Simulation summary

β-phase Si₃N₄(0001) with surface group densities of 6.0 nm⁻² (NH₂) and 6.0 nm⁻² (NH), reaction N-AlMe(OiPr)* + NH3 → N-Al(NH2)(OiPr)* + CH4 (co-reactant's ligand exchange; following N-H* + AlMe2(OiPr) → N-AlMe(OiPr)* + CH4; the grafted Al is bonded to one N and two NH2 of the surface), 1.50 nm² cell; rev-vdW-DF2//r2SCAN+rVV10 (remark: r2SCAN+rVV10 missed its lab check on barriers; a lower path may exist); surface reaction barrier from the adsorbed reactant, E_act 1.11 eV; saddle-point energy relative to the separated reactants 0.76 eV; reverse barrier from an intermediate 1.85 eV; energetic span of the reaction path, desorption included (largest rise from any state to a later one) 1.11 eV
ZnO, Pd_Zn defect; r2SCAN with HSE06 band edges (remark: less sure for a partly filled d or f shell; a charge may not be stable; the host's gap may be too narrow); transition level ε(0/1-) measured from the VBM 2.46 eV; transition level ε(0/1-) measured down from the CBM 0.08 eV
atomic Co adsorbed on Co(0001); optB88-vdW//rev-vdW-DF2 (remark: the same calculation in rev-vdW-DF2 missed its lab check); ΔEf (reference: Co(s)) 0.98 eV
gaseous Si(iPr)Cl3, name: trichloro(isopropyl)silane; binary-encounter-Bethe (BEB) theory on Hartree-Fock orbitals with an ωB97M-V threshold (remark: not checked against measurements); Maxwellian electron-impact ionization rate coefficient at Te = 2 eV 2.3e-16 m³/s; Maxwellian electron-impact ionization rate coefficient at Te = 3 eV 2.5e-15 m³/s; Maxwellian electron-impact ionization rate coefficient at Te = 5 eV 2e-14 m³/s; Maxwellian electron-impact ionization rate coefficient at Te = 10 eV 1.2e-13 m³/s
the gas-phase reaction SbMe2(vinyl) → SbMe2 + vinyl; a collision-limit estimate on ωB97M(2)//PBE0-D3(BJ) (remark: not checked against measurements); log10 of the upper-bound first-order rate constant (s⁻¹) in the high-pressure limit at 200 °C -12.9; log10 of the upper-bound first-order rate constant (s⁻¹) in the high-pressure limit at 300 °C -7.4; log10 of the upper-bound first-order rate constant (s⁻¹) in the high-pressure limit at 400 °C -3.5
the gas-phase reaction SeH(OiPr) → SeH(OH) + propene; PBE0-D3(BJ) (remark: not checked against measurements); one-step enthalpy of the transition state relative to the reactants at 298 K 222.5 kJ mol⁻¹; entropy of activation at 298 K and 1 bar (one step) 9 J/(mol K)
amorphous In-Ga-Zn oxide (In:Ga:Zn = 3:1:1), O atom (bonded to 2 In, 1 Ga and 1 Zn; 3.64 Å from the defect) at an O vacancy (charge +2; the missing O was bonded to 2 In, 1 Ga and 1 Zn; nearest metals Zn at 2.1 Å, In at 2.5 Å, In at 2.5 Å, Ga at 2.7 Å and In at 3.5 Å); DFT-r2SCAN (remark: not checked against measurements; a learned potential made the glass; includes a lasting rearrangement of the glass; without the cell's charged background, about 0.2 eV higher per unit of positive charge; with the core hole its sign may differ); O 1s XPS binding energy shift (initial-state approximation) referenced to the mean of all O sites in the defect-free film 0.30 eV; initial-state oxygen 1s core-electron binding energy minus that of the same atom without the defect 0.08 eV
clean (0001) facet of Ru, inhibitor layer of aniline (bound by aniline → C6H6N* + ½ H2), 1.57 nm² cell, 0.6 molecules per nm²; r2SCAN+rVV10; E_vac − EF 4.52 eV
(1̄11) facet of monoclinic HfO₂ hydroxylated to 2.3 terminal and 2.3 bridging OH sites per nm², band of the bend of OH bonded to two Hf (the lower in wavenumber of 2 such; 2 modes per cell) at the reacting site before the step O-H* + WF6 → O-WF5* + HF, 1.3 nm² cell; DFT-PBEsol (remark: not checked against measurements); per-cell infrared absorption intensity for light polarized normal to the surface 44 km/mol
the gas-phase dissociative electron attachment e⁻ + Ni(CO)3(CNMe) → Ni(CO)3 + CNMe⁻ (as loosely held pieces), CNMe: methyl isocyanide; r2SCAN-D4//ωB97X-D3(BJ) (remark: not checked against measurements); minimum energy thermochemically required for the reaction at 0 K 1.61 eV
gas-phase dissociation NiCp(allyl) → Ni(allyl) + Cp; B2GP-PLYP-D3(BJ)//ωB97X-D3(BJ) (remark: not checked against measurements); energy required to break the bond at T = 0 K 4.33 eV
Si, Reᵢ defect, in its lowest form at each charge; DFT-HSE06; relaxation volume at charge +1, Fermi level at the top of the valence band 1.8 Å3; relaxation volume in charge state +1 with the Fermi level at the conduction band minimum -1.0 Å3; gradient of formation energy against tensile biaxial strain, (001) plane, charge +1, p-type limit (EF at VBM) -14 meV/%; dE^f/dε under [110] uniaxial tension, charge state +1, EF = EV -7 meV/%
amorphous InGaZnO4 (cooled at 270 K/ps), Zn atom (bonded to 4 O; 3.62 Å from the defect) at an O vacancy holding one H (charge +1; as H on metal; the missing O was bonded to 1 In, 1 Ga and 2 Zn; nearest metals Ga at 1.9 Å, In at 2.2 Å, Zn at 2.3 Å, Zn at 2.5 Å and Zn at 3.6 Å); HSE06 on r2SCAN geometries (remark: such values missed their lab check; a learned potential made the glass; includes a lasting rearrangement of the glass); electric quadrupole interaction constant C_Q(⁶⁷Zn) 19.9 MHz
adsorbed AlH₂(acac) on the mixed Al/Ir-terminated IrAl(110) surface, acac: acetylacetonate; detailed balance with unit sticking on r2SCAN+rVV10//rev-vdW-DF2 (remark: the same calculation in rev-vdW-DF2 missed its lab check on binding energies; a bond is so stretched that an adsorbate may be little more than its pieces); log10(kd/s⁻¹) for desorption at 200 °C -27.2; log10(kd/s⁻¹) for desorption at 300 °C -19.4; log10(kd/s⁻¹) for desorption at 400 °C -13.9
gaseous tin tetraiodide (SnI4), I atom (bonded to Sn; one of 4 alike), isolated molecule; RPBE ΔSCF on r2SCAN+rVV10 geometries; I 3d5/2 ionization potential (IP, relative to vacuum, aligned to one experimental line) 626.27 eV; I 3d5/2 XPS chemical shift referenced to the I atom bonded to H in the free HI molecule -1.29 eV
α-cristobalite SiO2(101) with 4.9 single silanols per nm², C atom (in a molecule with no bond to the surface; bonded to 2 H, C and S) of intact adsorbed HexSH, coverage 0.61 per nm²; r2SCAN+rVV10; C–H bond length 1.09 angstrom; length of the C–C bond 1.52 angstrom; C–S bond length 1.83 angstrom; vertical position with respect to the top non-H surface atom prior to adsorption 1.5 angstrom
Σ85 (11 7 0)[001] symmetric tilt grain boundary in bcc W; DFT-r2SCAN; radius of the largest sphere that contains no nucleus 2.08 angstrom
3C-SiC (F4̄3m), Ir_C defect, charge +1, no free-carrier scattering, 1e20 defects/cm³; HSE06 (partly with r2SCAN force constants) + T-matrix and Boltzmann transport (remark: the same calculation in r2SCAN missed its lab check on dopants that give free carriers; the defect's scattering is probably a little low; from a small supercell, whose images affect the defect strongly); relative reduction in κph (300 K) 69 %; 300 K thermal resistivity rise due to defects 4.0 m K/kW
Cl in place of one Si atom in the top plane of the Si-terminated TaSi2(10-12) surface, Cl relaxes off the site; rev-vdW-DF2 (remark: this method missed its lab check on pure metals); incorporation energy of Cl in place of Si (Cl supplied by gaseous HCl minus ½ H₂, displaced atom going to crystalline Si) -0.85 eV; segregation energy E_seg with respect to the same type of site at a depth of 4.2 Å (negative if this site is favoured) -3.97 eV
isolated neutral H–Rh atom pair, lowest electronic state found, spin-unrestricted; scalar-relativistic r2SCAN; number of unpaired electrons (nα − nβ) at r = 0.25 Å 0.00; number of unpaired electrons (nα − nβ) at r = 0.3 Å 2; number of unpaired electrons (nα − nβ) at r = 0.35 Å 2; number of unpaired electrons (nα − nβ) at r = 0.4 Å 2; number of unpaired electrons (nα − nβ) at r = 0.45 Å 2; number of unpaired electrons (nα − nβ) at r = 0.5 Å 2
surface reaction SiHCl₃* → SiHCl₂* + Cl* on the Si-terminated PtSi(011) surface (axes b < a < c); harmonic transition-state theory on RPBE//rev-vdW-DF2 (remark: the saddle is mainly another motion than the bond's breaking; the reactant is unbound in this method, so this means little); lg(k_fwd/s⁻¹) at 200 °C 5.0; lg(k_fwd/s⁻¹) at 300 °C 6.3; lg(k_fwd/s⁻¹) at 400 °C 7.2
Mo(110) without adsorbates, one impact of a neutral 5 eV F atom, incident along the normal, aimed at a point 0.1 Å from the highest Mo atom, on a line that passes 0.10 Å from Mo at the top and 1.47 Å from Mo 2.1 Å below the top, slab at 0 K, depths below the host's highest atom, negative above it; r2SCAN molecular dynamics (remark: the total energy wasn't well conserved; one trajectory, not a mean); ΔE_pot(t = 1.1 fs) -2.26 eV; ΔE_pot(t = 8.1 fs) -3.71 eV; ΔE_pot(t = 14.6 fs) -4.29 eV; ΔE_pot(t = 21.1 fs) 4.09 eV; ΔE_pot(t = 26.3 fs) -3.60 eV; ΔE_pot(t = 34.7 fs) -2.91 eV
V_O near the Al₂O₃/4H-SiC(0001) interface, 2.9 Å into the amorphous Al2O3 from interface 1, the Si face, (0001), of 4H-SiC against Al2O3, at a site bonded to 3 Al; DFT-HSE06 (remark: one site in one model); total spin moment in charge state +1 1 Bohr magnetons; shortest Al-Al distance across the vacancy in charge state +1 3.04 angstrom; Hirshfeld spin moment of the Al atom carrying the most spin, charge state +1 0.34 Bohr magnetons
additional lanthanum atom in the amorphous Ti₃₇Al₂₇C₃₆ matrix, relaxed from the largest voids, mean over sites; PBEsol on r2SCAN geometries (remark: not checked against measurements; a learned potential made the glass); E_sol (ref. bulk La) 0.17 eV
an N vacancy near the interface of Al2O3 on GaN(0001), 0.9 Å into the GaN from interface 2, the N face, (000-1), of GaN against Al2O3, at a site bonded to 1 Al + 3 Ga; DFT-HSE06 (remark: one site in one model; one charge is only metastable; this method missed its lab check); trap energy ET − EV for the 0/-1 transition, with respect to the a-Al₂O₃ valence band 5.31 eV; depth of the (0/-1) defect level below the conduction band edge of amorphous Al₂O₃ 0.13 eV
wurtzite Al0.75Sc0.25N with Ca on 18.8% of the cation sites and compensating vacancies on 6.25% of the N sites, stress-free, one quasi-random Al27Sc12Ca9N45 cell; DFT-HSE06; static relative permittivity εr normal to c at constant strain 11.31; ε33^S (static) 18.33
Zr4Al3 (P6/mmm), r2SCAN structure; r2SCAN + spin-orbit coupling + Boltzmann transport with a constant mean free path (remark: the same calculation in r2SCAN missed its lab check; may not be converged); 295 K Hall concentration (unsigned, from the mean Hall coefficient) 2.01 ×10²² cm⁻³; 295 K Hall mobility per nm of MFP 1.79 cm²/(V s)
Cl substituting for Si at the coincidence interface of B20 CoSi(001) with Ta-terminated WC-type TaN(0001), one solute atom per 1.54 nm², matched at 8:21 surface cells, rotated by 0°, TaN strained by -0.5% and -1.5%; DFT-r2SCAN (remark: not checked against measurements; an idealized interface, with no sites tried inside the TaN; the host has moments that may be an artifact; the interface was relaxed in a higher electronic state; the conductor would break within itself first); free-surface segregation energy from a substitutional site in bulk CoSi (negative if bound), solute on the CoSi fracture surface -5.41 eV
gaseous RuO2I, name: iododioxoruthenium; r2SCAN-D4//ωB97X-D3(BJ) (remark: not checked against measurements; probably a little low, as the bonds to iodine come out too short); vertical EA 2.83 eV; anion VDE 3.10 eV
GaN, Fᵢ-O_N, charge +1, spin 1/2, about C1 symmetry, nucleus: Ga with 4 N at 1.94 Å, 1.94 Å from the atom with the most spin; DFT-HSE06 (remark: this charge is never the stable one; the isotropic part lacks core polarization); ⁶⁹Ga principal hyperfine coupling constant (smallest in magnitude) -79.2 MHz; gallium-69 hyperfine parameter along the principal axis of second-strongest coupling -81.1 MHz; ⁶⁹Ga principal hyperfine coupling constant (largest in magnitude) -86.1 MHz
AlAs, Se_As defect, charge +1, no free-carrier scattering; HSE06 (partly with r2SCAN force constants) + T-matrix and Boltzmann transport (remark: the same calculation in r2SCAN missed its lab check on dopants that give free carriers; the defect's scattering is probably a little low; the change in the bonds probably reaches beyond the atoms calculated); lattice thermal conductivity (LTC) with 1 × 10^17 defects/cm^3 at T = 300 K 100 W/(m K); κL at 300 K with 1 × 10¹⁸ defects/cm³ 99.9 W/(m K); phonon contribution to the thermal conductivity at 300 K with 1 × 10¹⁹ defects per cm³ 98.5 W/(m K); κph (T = 300 K, N_def = 1 × 10²⁰ cm⁻³) 87.8 W/(m K); phonon heat conductivity for 1 × 10²¹ defects per cubic centimeter at 300 K 53.1 W/(m K)
adsorbate-free Ru(0001) against model SiOCH (methylated a-SiO₂, 2.8 Si-bound CH₃ and 1.4 OH per square nanometre), initial uptake of tricarbonyl(trimethylenemethane)ruthenium after the inhibitor thiophene (100 Pa; a layer with a one-molecule gap in each cell wherever it stays), precursor at 10 Pa; transition-state theory on optB88-vdW//r2SCAN+rVV10 (no better than guessing on published processes) (remark: r2SCAN+rVV10 missed its lab check on sticking probabilities; first steps on ideal surfaces, not a film's selectivity; one patch of a glass that a learned potential made; the limits are for a further step that takes 1 s or no time; the slab may have a lower form; this approach missed its lab check on selectivity; uptake on Ru(0001) is rough; uptake on SiOCH may be too low); lower bound on log10 of the ratio of uptake rates, Ru(0001) to SiOCH, at 250 °C 5.9; lower bound on log10 of the ratio of uptake rates, Ru(0001) to SiOCH, at 350 °C 4.9; maximum log10 ratio of uptake rates, Ru(0001) over SiOCH, at 250 °C (upper bound) 7.5; maximum log10 ratio of uptake rates, Ru(0001) over SiOCH, at 350 °C (upper bound) 8.4